Simulation summary

Formula	Symmetry	System	Theory	Remark	Result
Mn2Fe3Pd3Ni2	P4mm	-	r2SCAN	not the ground state	electronic DOS in a window of about ±0.4 eV centered on the Fermi energy 0.627 states/eV per atom; spin polarization around the Fermi energy -58.24 %; largest local spin magnetic moment μ_spin 3.977 μ_B
Mg5Zn2In	Fmmm	Au substituting for In, 1 in 4	HSE06	-	substitutional energy -1.23 eV
Ge2SSnTe2	P3m1, No. 156	Pb dopant on a Ge site (next to 3 S and 3 Te), site fraction 1/8	HSE06	doubtful: it includes the strain energy of another functional's geometry	substitutional energy -0.68 eV
Cs3Au2Br	P4/mmm	(101) surface, 8.0 Å film	r²SCAN+D3(BJ)	-	E_vac − E_VBM 3.23 eV
MoPtSe6V	-	2D sheet	MS-PBEl	-	work function 5.34 eV
(100) Au4Cu3 surface	I4/mmm, No. 139	5.8 Å thick	r²SCAN+SOC	doubtful	electronic DOS in a window of about ±0.2 eV centered on the Fermi energy 0.247 states/eV per atom
double perovskite CoNbO6Sr2	Fm-3m, No. 225	neutral Li interstitial, 40-atom supercell, elemental reference states	r²SCAN+rVV10	doubtful: the cells may be in different spin or electronic states, so their differences needn't come from the stated change	E_form 3.11 eV
Pd4Ag3Ga	I4/mmm	-	MACE-MPA-0 (machine-learned potential)	-	bulk modulus K 121 GPa
S3Se3Te2Zn8	P3m1, No. 156	neutral Se-on-Te antisite (site 1 of 2), calculated in a cell of 48 atoms	HSE06	-	calculated maximum bandgap in the neighbourhood of the Fermi energy 1.272 eV; calculated E_LUMO − E_HOMO 1.272 eV
CuPd3	P63/mmc, No. 194	-	LDA (VWN)	-	electronic DOS in a window of about ±0.2 eV centered on the Fermi energy 1.170 states/eV per atom
AlCu8	-	thin film exposing the (100) face, thickness ≈ 8 Å, indexed as {110} in the underlying cubic cell	HSE06	-	work function 4.38 eV
Heusler Co2FeGe	-	Bi dopant on a Co site, site fraction 1/16	r2SCAN	-	electronic DOS in a window of about ±0.4 eV centered on the Fermi energy 0.437 states/eV per atom; spin polarization around the Fermi energy -34.38 %; total spin moment m_s of the cell 47.76 μ_B; largest local spin magnetic moment μ_spin 3.174 μ_B
CoMnP6	C2/m, No. 12	neutral interstitial P, calculated in a cell of 32 atoms	PBEsol+DMFT	-	max. long-lived d moment (PM state) 2.213 μ_B; maximum short-time (τ = 0) d-shell moment 2.629 μ_B
(010) AlCdCuTe3 surface	Cm, No. 8	4.3 Å thick	HISS	-	E_vac − E_VBM 5.90 eV
TaZnAl2	P4/mmm	Sn substituting for Ta, 1 in 8	r2SCAN	-	electronic DOS in a window of about ±0.4 eV centered on the Fermi energy 0.366 states/eV per atom
Ge2NiPt	P21/m, No. 11	-	r2SCAN	-	mean atomic volume 14.9 Å3/atom
Au5Sn	R32	Pb substituting for Sn, 1 in 4	rev-vdW-DF2	doubtful: it includes the strain energy of another functional's geometry	substitutional energy 0.42 eV
cubic O7V2Zr	Pa-3, No. 205	Re dopant on a Zr site, site fraction 1/4	HSE06	doubtful: the run may have ended in a false, metastable or unconverged electronic or spin state	calculated E_LUMO − E_HOMO 0.000 eV
Pb3Sn2Se2Te3	C2/m	(100) surface, 19.1 Å film	r2SCAN	-	E_vac − E_VBM 4.33 eV
Pt5PdZn2	Pbam	Hg substituting for Zn, 1 in 8	r2SCAN	-	substitutional energy 1.53 eV
Au2Pd2V	I4/mmm, No. 139	-	MS-B86bl	-	electronic DOS in a window of about ±0.2 eV centered on the Fermi energy 0.854 states/eV per atom
Cd2HgSe2Te	Cm	neutral Te vacancy, 36-atom cell	HSE06	-	mean radial displacement of the defect's first coordination shell (positive outward) -0.221 Å; maximum displacement of a host atom from its unrelaxed position 1.988 Å
(10-10) S2TeZn3 surface	P63mc, No. 186	3.4 Å thick	HSE06	-	calculated E_g 2.04 eV
(11-20) AlC2SiTi4 surface	P-6m2, No. 187	4.5 Å thick	HSE12	-	electronic DOS in a window of about ±0.2 eV centered on the Fermi energy 0.319 states/eV per atom